{"compound": "diamond cubic Si", "system": "Zn_Si–Fe_i center, net spin 4 μB at charge 0 and 3 μB at charge -1", "method": "HISS", "offset ΔQ of the potential energy curve minima for charge states 0 and -1 [amu^½ Å]": 1.44, "maximum atomic displacement between charge states 0 and -1 [Å]": 0.16}
{"compound": "an adatom of O on free-standing monolayer 2H-WSe2", "method": "dielectric-dependent range-separated hybrid r2SCAN", "remark": "a charge is only barely stable", "stable charge state at midgap Fermi level [e]": 0.00, "q_max (stable charge states) [e]": 0.00, "lower limit of the stable charge-state range [e]": -1}
{"compound": "non-crystalline SiO2 carrying 4.1 OH per nm² of surface", "system": "O atom (in a molecule with no bond to the surface; bonded to P; accepting 2 H bonds from O) of intact adsorbed BuPO3H2, coverage 0.69 per nm²", "method": "HSE06 ΔSCF on r2SCAN+rVV10 geometries", "remark": "not checked against measurements; one small patch, and a learned potential made the glass; the surface is metastable, as it has a lower form", "core-level O 1s binding-energy shift (relative to O bonded to P in gaseous BuPO3H2) [eV]": 0.43}
{"compound": "H + O system (two neutral atoms in free space)", "system": "lowest electronic state found, the interaction energy over the bare nuclei's repulsion", "method": "scalar-relativistic r2SCAN", "remark": "not checked against measurements", "Coulomb screening function at an internuclear distance of 0.6 Å": 0.0239, "Coulomb screening function at an internuclear distance of 0.7 Å": -0.00638, "Coulomb screening function at an internuclear distance of 0.8 Å": -0.0249}
{"compound": "P42/nmc-phase ZrO2 whose cation sites are 6.25% Gd and whose O sites are 1.56% vacant, the vacancies compensating the dopant", "system": "clamped to the polar phase's (001) plane at +1% biaxial strain, in its own lowest orientation, one quasi-random Zr30Gd2O63 cell", "method": "r2SCAN+rVV10", "effective coordination number around Gd": 7.6, "mean bond length of gadolinium atoms [Å]": 2.356, "effective coordination number around Zr": 6.2, "mean bond length of zirconium atoms [Å]": 2.146, "effective coordination number around O": 3.2, "mean bond length of oxygen atoms [Å]": 2.156}
{"compound": "polar orthorhombic (space group No. 29) Hf0.5Zr0.5O2 co-substituted with Y (12.5% of cation sites) and Ti (6.25% of cation sites) plus compensating O-site vacancies (3.12% of O sites)", "system": "stress-free, one quasi-random Hf13Zr13Y4Ti2O62 cell, single domain, axis 1 the long one and 3 along the polarization as counted from fluorite", "method": "DFT (PBEsol)", "remark": "not checked against measurements; the polar phase is strongly distorted", "piezoelectric coefficient e33 [C/m2]": -0.62, "piezoelectric coefficient e31 [C/m2]": -0.49, "piezoelectric coefficient e32 [C/m2]": -0.61, "piezoelectric coefficient e15 [C/m2]": 0.02, "piezoelectric coefficient e24 [C/m2]": 0.79}
{"compound": "surface reaction Si(CH3)2(OC(CH3)(CHC(CH3)(O)))(ads) → acac(ads) + Si(CH3)2(ads) on Ir(111)", "system": "acac: acetylacetonate", "method": "optB88-vdW//rev-vdW-DF2", "remark": "not checked against measurements", "reaction energy relative to isolated adsorbed species, without coadsorbate interactions [eV]": 0.34}
{"compound": "lanthanum-doped ZrO2, antipolar orthorhombic phase (Pbca), 6.25% of cation sites doped, 1.56% of oxygen sites vacant as compensation", "system": "stress-free, one quasi-random Zr30La2O63 cell", "method": "r2SCAN meta-GGA", "remark": "not checked against measurements", "energy difference from the polar Pca2_1 phase, E − E(Pca2_1) [meV per formula unit]": -2.4}
{"compound": "WH2 on W(110)", "method": "rev-vdW-DF2", "nearest-neighbor distance from adsorbate W to surface W [Å]": 2.48, "d(H_ads–W_surf), shortest [Å]": 1.89, "d_W–H of the adsorbed species [Å]": 1.89}
{"compound": "uncoated Cu2O(111) substrate", "system": "ordered monolayer of the thiol C11H24S (R-SH → RS* + H*, R = undecyl, H* on a surface anion), 4.84 molecules per nm², 3 per cell", "method": "BEEF-vdW on rev-vdW-DF2 geometries", "remark": "this kind of calculation missed its lab check; such changes were mostly too negative; a non-stoichiometric surface may be more stable; the molecules pull a cation off the surface, and may etch it", "coating-induced work function change Δφ from the vacuum level shift under flat-band conditions [eV]": -1.53}
{"compound": "substitutional F at the Co site 4.1 Å below the Al/Co-terminated CoAl(110) surface", "system": "F relaxes off the site", "method": "r2SCAN+rVV10 on rescaled rev-vdW-DF2 geometries", "remark": "the same calculation in rev-vdW-DF2 missed its lab check on pure metals; the slab may have a lower magnetic state", "substitution energy with F referenced to HF(g) − ½ H2(g) and Co to ferromagnetic bulk Co [eV]": 2.61}
{"compound": "gas-phase ion-pair formation e⁻ + nPrOH → nPr⁺ (rearranged) + OH⁻ + e⁻", "system": "parent molecule: 1-propanol", "method": "ωB97M-V//ωB97X-D3(BJ)", "remark": "not checked against measurements", "thermodynamic energy threshold E_thr at 0 K [eV]": 9.36}
{"compound": "amorphous InGaZnO4 quenched at 3 K/ps", "system": "O atom (bonded to 1 In, 1 Ga and 2 Zn; 2.98 Å from the defect) at interstitial H (charge -1; as a hydroxyl; nearest metals Zn at 2.5 Å, Zn at 2.6 Å, Ga at 2.7 Å, Zn at 2.8 Å and Ga at 3.2 Å)", "method": "HSE06 on r2SCAN geometries", "remark": "such values missed their lab check; a learned potential made the glass; metals trap two of the electrons, and in HSE06 such forms are almost never as stable as charge +1; includes a lasting rearrangement of the glass", "oxygen-17 quadrupolar coupling C_Q [MHz]": -3.05}
{"compound": "TaN", "space_group": "P-6m2", "system": "He migration by the interstitial mechanism, at the highest saddle for diffusion along [001], He next to 3 Ta and 3 N", "method": "r2SCAN meta-GGA", "vibrational quantum of He for the lower of two modes orthogonal to the reaction coordinate (rigid host) [meV]": 97, "energy ħω of the higher of the two He modes transverse to the diffusion path (frozen lattice) [meV]": 97}
{"compound": "interstitially dissolved O in the subsurface region of IrAl(110) terminated by Al and Ir", "system": "2.0 O atoms/nm², most stable site up to 2.15 Å deep", "method": "BEEF-vdW on rescaled rev-vdW-DF2 geometries", "remark": "the same calculation in rev-vdW-DF2 missed its lab check on pure metals", "absorption energy (O referenced to gas-phase H2O − H2, negative = exothermic) [eV]": 3.22, "energy relative to adsorbed O [eV]": 3.54}
{"compound": "TiTaN2", "space_group": "I4_1/amd, no. 141", "system": "interstitial Ni diffusion, an ordered alloy", "method": "r2SCAN meta-GGA", "Bader atomic charge of nickel in the transition-state configuration [e]": 0.09, "transition-state nickel magnetic moment [Bohr magnetons]": 0.0, "transition-state relaxation volume [Å³]": 17.8, "minimum Ni-N distance at the transition state [Å]": 1.81, "minimum Ni-Ti distance at the transition state [Å]": 2.04, "minimum Ni-Ta distance at the transition state [Å]": 2.23}
{"compound": "the reaction TiCpCl3* + SiI3* → TiCpCl2* + SiClI3* on Si-terminated TiSi(210) (axes b < c < a)", "method": "rev-vdW-DF2", "remark": "this method puts whole depositions too far uphill; an adsorbate has partly split", "reaction energy relative to isolated adsorbed species, without coadsorbate interactions [eV]": 0.11}
{"compound": "AlN", "space_group": "P6_3mc, no. 186", "system": "As_Al at the (0001) I1 stacking fault, charge 0", "method": "r2SCAN meta-GGA", "QTAIM charge of As in the site adjacent to the fault plane [e]": 1.30, "d_NN(As), site closest to fault plane [Å]": 1.936, "Bader charge of As far from the fault [e]": 1.31, "shortest bond length of As in the bulk-like region away from the fault [Å]": 1.942, "relaxation volume far from the fault [Å³]": 7.3}
{"compound": "indium zinc oxide (amorphous, 1 In per 2 Zn)", "system": "O atom (bonded to 1 In and 3 Zn; 2.93 Å from the defect) at an O vacancy (charge +2; the missing O was bonded to 1 In and 3 Zn; nearest metals In at 2.3 Å, Zn at 2.4 Å, Zn at 2.5 Å, Zn at 2.7 Å and Zn at 3.3 Å)", "method": "HSE06 on r2SCAN geometries", "remark": "such values missed their lab check; a learned potential made the glass", "oxygen-17 quadrupolar coupling C_Q [MHz]": -2.21}
{"compound": "NH3-covered Si-terminated CoSi2(111)", "system": "1.12 nm² cell", "method": "rev-vdW-DF2", "remark": "not checked against measurements; at best metastable in rev-vdW-DF2", "average adsorption energy per adsorbate at a coverage of 5.4 nm⁻² (negative if bound) [eV]": -0.31}
{"compound": "Si–Si bond rupture on H₂O attack in aqueous medium (silicon represented by the cluster Si(SiH3)(OH)2–SiH3)", "system": "3 further explicit waters, in pure water, direct path with no adduct", "method": "ωB97M-V/SMD//B3LYP-D4", "remark": "this method missed its lab check", "complexation free energy at 25 °C (reactant complex minus separated reactants) [kJ mol⁻¹]": 10.6, "free energy of the first transition state (Si–O bond formation, Si–Si bond breaking and hydrogen transfer) with respect to the isolated reactants at 25 °C [kJ mol⁻¹]": 86.9, "relative free energy of the post-cleavage intermediate carrying a new group on its center (25 °C, sum of isolated reactants set to zero) [kJ mol⁻¹]": 72.7, "ΔG‡(TS2, H transfer) measured from the separated reactants at 25 °C [kJ mol⁻¹]": 73.2, "relative Gibbs energy of the post-reaction complex (25 °C, separated reactants as zero) [kJ mol⁻¹]": -100.4}
{"compound": "the reaction P2* → 2 P* on Si-terminated IrSi(011) (axes b < a < c)", "method": "r2SCAN+rVV10//rev-vdW-DF2", "remark": "not checked against measurements", "reaction energy relative to isolated adsorbed species, without coadsorbate interactions [eV]": 0.16}
{"compound": "anatase TiO2 supercell of 8 formula units with 1 La substituting for Ti and 1 F for O", "system": "lowest arrangement found, stress-free, space group P1, the ideal anatase cell's axes a ≤ b, single domain at 0 K and fixed strain", "method": "DFT (PBEsol)", "remark": "the same calculation in r2SCAN+rVV10 missed its lab check; functionals give different space groups; seems to include a switch that may be irreversible; the cell is polar, so this may be a frozen ferroelectric's response", "relative permittivity ε_r in the b direction from the D–E chord between ±1 MV/cm": 117, "ΔP_b at 1 MV/cm (stiffer polarity) [μC cm⁻²]": 7.69, "energy-storage density W at E = 1 MV/cm (E ∥ b, stiffer polarity) [J/cm³]": 3.34, "induced dipole moment per unit volume at 1 MV/cm along the dielectrically softer sense of b [μC cm⁻²]": 12.82, "energy stored per unit volume in a 1 MV/cm field along the softer of the ±b directions [J/cm³]": 3.63}
{"compound": "hydrogen interstitial defect in amorphous In-Ga-Zn oxide of metal composition In:Ga:Zn = 2:1:3", "system": "charge -1, as a hydroxyl whose O is bonded to Zn at 1.94 Å, Zn at 1.97 Å, with the next O 2.37 Å from H", "method": "r2SCAN meta-GGA", "remark": "a learned potential made the glass; this method's wavenumbers just missed their lab check", "harmonic wavenumber of the O–H stretching mode [cm⁻¹]": 3726, "O-H bond length [Å]": 0.966, "Bader charge on H [e]": 0.54}
{"compound": "the gas-phase reaction SbCl3(NMe3) → SbCl3 + NMe3", "method": "a collision-limit estimate on r2SCAN-D4//PBE0-D3(BJ)", "remark": "not checked against measurements", "upper-bound log10 k(p→∞) at 200 °C, with k in s⁻¹": 11.6, "upper-bound log10 k(p→∞) at 300 °C, with k in s⁻¹": 12.8}
{"compound": "Co", "space_group": "Fm-3m, no. 225", "system": "unsupported 0.49-nm-thick nanosheet with (110) faces, made, 4 atomic layers", "method": "r2SCAN on rescaled PBEsol geometries", "remark": "not checked against measurements", "per-atom excess energy E_exc vs. bulk (0 K) [eV atom⁻¹]": 0.729, "excess energy per unit nominal surface area at 0 K [J m-2]": 2.68}
{"compound": "gas-phase conversion of Si(CH3)4 to CH3Si(CH3)2SiH3 via silylation by Si2H6 with release of SiH3CH3", "method": "transition-state theory with Eckart tunneling on ωB97M-V//ωB97X-D3(BJ)", "remark": "not checked against measurements", "log10 of the ratio of reaction rate to collision rate at 100 °C in the high-pressure limit": -54.0, "log10 of the ratio of reaction rate to collision rate at 200 °C in the high-pressure limit": -43.8, "log10 of the ratio of reaction rate to collision rate at 300 °C in the high-pressure limit": -37.1, "log10 of the ratio of reaction rate to collision rate at 400 °C in the high-pressure limit": -32.3}
{"compound": "a-Si3N4 (4.3 F nm⁻², 4.3 NH nm⁻²)", "system": "etch step (*N)SiF3 + FNO(g) → *N(NO) + SiF4(g) (FNO breaking the last Si-N back bond; once the site has reacted with 2 HF), at the Si that starts bonded to F at 1.57, F at 1.58, F at 1.58 and N at 1.67 Å, whose 1.67 Å bond breaks, 1.16 nm² cell", "method": "rev-vdW-DF2//r2SCAN+rVV10", "remark": "r2SCAN+rVV10 missed its lab check on barriers; a lower path may exist; its edge-sharing tetrahedra may be unusually reactive; one patch of a glass that a learned potential made; one site of one small amorphous model; the surface is metastable, as it has a lower form", "E_act (adsorbed reactants → TS) [eV]": 0.46, "E(TS) − E(separated reactants) [eV]": 0.04, "E(TS) − E(adsorbed products) [eV]": 1.15, "ΔE_overall (maximum of later-state minus earlier-state energy, incl. desorption) [eV]": 0.46}
{"compound": "hydrogen adatom on the (110) face of molybdenum with a pre-existing C5H5 adlayer of 2.3 rings per nm²", "system": "1.75 nm² cell", "method": "optB88-vdW//rev-vdW-DF2", "remark": "the same calculation in rev-vdW-DF2 missed its lab check on clean surfaces; the clean surface's cell may differ in width", "adsorption energy relative to that on the clean surface (positive = destabilized) [eV]": 0.01}
{"compound": "CH3CHCHCH2 on Ru(10-11)", "method": "RPBE//rev-vdW-DF2", "remark": "the same calculation in rev-vdW-DF2 missed its lab check", "formation energy (reference species: CH4(g), H2(g)) [eV]": 3.52}
{"compound": "oxygen interstitial defect in amorphous In-Ga-Zn oxide of metal composition In:Ga:Zn = 2:1:2", "system": "mean over sites", "method": "HSE06 (relaxed in HSE06)", "remark": "a learned potential made the glass; not checked against measurements, and a related check on crystals missed", "E_CBM - E(0/−) [eV]": 0.31, "E_CBM - E(−/2−) [eV]": 1.21, "E(0/2−) - E_VBM [eV]": 1.59, "acceptor ionization energy (0/−) [eV]": 2.06, "E(−/2−) - E_VBM [eV]": 1.16}
{"compound": "gaseous PbF", "system": "name: lead monofluoride", "method": "binary-encounter-Bethe (BEB) theory on Hartree-Fock orbitals with an ωB97M-V threshold", "remark": "not checked against measurements; too low, as an outer core shell is left out", "total electron-impact ionization cross section at 8 eV [Å²]": 0.0898, "total electron-impact ionization cross section at 10 eV [Å²]": 0.545, "total electron-impact ionization cross section at 12 eV [Å²]": 0.926, "total electron-impact ionization cross section at 15 eV [Å²]": 1.48, "total electron-impact ionization cross section at 20 eV [Å²]": 2.51, "total electron-impact ionization cross section at 30 eV [Å²]": 3.84}